Simulation summary

PET-OMat-S (machine-learned potential) gives Gd3Ag3Si2Ge (P-62m) a bulk modulus of 77 GPa.

r2SCAN gives HgBe3S3Se (Pmm2) a bulk modulus of 82 GPa.

MACE-MPA-0 (machine-learned potential) gives MnCo2In (Fm-3m) a bulk modulus of 143 GPa.

MACE-MPA-0 (machine-learned potential) gives CrAgTe4 (P2/m) a bulk modulus of 25 GPa.

HSE06 predicts that Ta2W3Nb2 (R-3m) has a bulk modulus of 246 GPa.

PBEsol predicts that IrAgZnGa (F-43m) (on the lattice of IrRhZnGa) has a bulk modulus of 253 GPa.

MACE-MPA-0 (machine-learned potential) predicts that YRu2BP (Cmcm) has a bulk modulus of 178 GPa.

SevenNet-0 (machine-learned potential) predicts that YNiPb (P63/mmc) has a bulk modulus of 76 GPa.

PET-OMat-S (machine-learned potential) predicts that Hf2CoIr2NiAl2 (P-4m2) has a bulk modulus of 186 GPa.

PET-OMat-S (machine-learned potential) gives Nb3Pt3Ge2Si (P-62m) a bulk modulus of 200 GPa.

PBEsol predicts that Ti4CoCu8Al3 (P4/mmm) has a bulk modulus of 144 GPa.

PBEsol gives Ca3Al2P4 (C2/c) a bulk modulus of 61 GPa.

r2SCAN predicts that NbRu2Fe (P4/mmm) has a bulk modulus of 233 GPa.

GFN1-xTB (tight binding) gives SiSn (P-4m2) a bulk modulus of 69 GPa.

PET-OMat-S (machine-learned potential) predicts that Zr3CrAl2C2 (P3m1) has a bulk modulus of 124 GPa.

MACE-MPA-0 (machine-learned potential) predicts that Y3Co7Au2 (R-3m) has a bulk modulus of 121 GPa.